Q: What does r2SCAN+rVV10 give for an O atom (bonded to S, and to Cu of the surface) of intact adsorbed MeSO3H on clean Cu(111) (coverage 1.14 per nm²)?
A: The bond length O-S is 1.46 Å, the bond length O-Cu (to the surface) is 2.14 Å and the height above the adsorbate-free surface's top heavy atom is 2.2 Å.

Task: estimate the r2SCAN+rVV10 result for an O atom (in CH3O3S; bonded to S; accepting an H bond from O) of reacted MeSO3H (split into CH3O3S (on Zr) and H (on O)) on ZrO$_{2}$($\bar{1}$11) (monoclinic, hydroxylated, bridging OH at 4.5 nm⁻²) (coverage 0.75 per nm²) (remark: other products may be lower).
Answer: bond length O-S 1.44 Å, hydrogen-bond length from H to its acceptor (accepted from O) 2.12 Å and height above the adsorbate-free surface's top heavy atom 1.5 Å